compound & system & method & remark & base-10 logarithm of the reaction probability per incident gas molecule at 300 °C, if not blocked by the layer \\
\hline
the reaction HCOOH* → HCOO* + H* on Ir(211) precovered with 1.8 CH2CHCH2 per nm² & 1.09 nm² cell & harmonic transition-state theory on rev-vdW-DF2 & this method missed its lab check on clean surfaces' barriers; the barrier may be too low, as DFT didn't follow the whole path; any barrier to entering the layer is left out & 0.0 \\